Simulation summary

GeO2 in the amorphous state, one NH3 molecule | transition-state theory on rev-vdW-DF2 on r2SCAN+rVV10 geometries (remark: not checked against measurements; a learned potential made the glass; uncertain by an order of magnitude or more; a real film may be far more permeable; in some cells a lower path may be missing, or one of the path's saddles is unconfirmed, so the barrier may be too low) | log10 permeability in mol/(m s Pa) at 200 °C (dilute-gas limit, median of 5 cells): -18.1 | log10 permeability in mol/(m s Pa) at 400 °C (dilute-gas limit, median of 5 cells): -17.3
As2Se3 in the amorphous state, one N2 molecule, at one supercell's bottleneck, with a closest N–As contact of 2.96 Å and its centre 2.2 Å from the nearest atom of the empty host | transition-state theory on r2SCAN+rVV10 (remark: not checked against measurements; a learned potential made the glass; a lower path may be missing; uncertain by an order of magnitude or more; a real film may be far more permeable) | log₁₀[P/(mol m⁻¹ s⁻¹ Pa⁻¹)] (that cell, dilute gas, 25 °C): -30.1 | log₁₀[P/(mol m⁻¹ s⁻¹ Pa⁻¹)] (that cell, dilute gas, 200 °C): -24.4 | log₁₀[P/(mol m⁻¹ s⁻¹ Pa⁻¹)] (that cell, dilute gas, 400 °C): -21.5
amorphous GeSe2, one NH3 molecule, at one cell's bottleneck, centred 2 Å from the nearest atom of the undisturbed glass, closest contact H to Se 2.40 Å | transition-state theory on r2SCAN+rVV10 (remark: not checked against measurements; a learned potential made the glass; may hold only below about 10^2 Pa; a lower path may be missing; the top is approximate, as no saddle converged; uncertain by an order of magnitude or more; a real film may be far more permeable) | log₁₀[P/(mol m⁻¹ s⁻¹ Pa⁻¹)] (that cell, dilute gas, 25 °C): -21.8